Computed values

HfZrS₃Te (space group Pm), ultrathin sheet, thickness 1 layer
functional: HSE06+D3
electron affinity: 4.84 eV

CoCl₃, ultrathin sheet
functional: mBEEF
electron affinity: 5.58 eV